Calculated properties

## Hg3Cd3S2Te4 in #6
r2SCAN results
cell volume per atom: 32.1 Å3/atom

## AgLiC2 in #187, -1.5% equibiaxial strain in (0001)
HSE12 results
CBM effective mass: 0.34 m₀